{"formula": "underdense amorphous InGaZnO4 of density 5.24 g/cm³", "case": "Ga atom (bonded to 5 O; 3.01 Å from the defect) at interstitial H (charge -1; as a hydroxyl; nearest metals In at 2.6 Å, Zn at 2.6 Å, Ga at 3.0 Å, Ga at 3.0 Å and Ga at 3.1 Å)", "xc": "LAK on r2SCAN geometries", "remark": "such values missed their lab check; a learned potential made the glass; metals trap two of the electrons, and in HSE06 such forms are almost never as stable as charge +1", "⁷¹Ga NMR quadrupolar coupling parameter C_Q [MHz]": 14.7}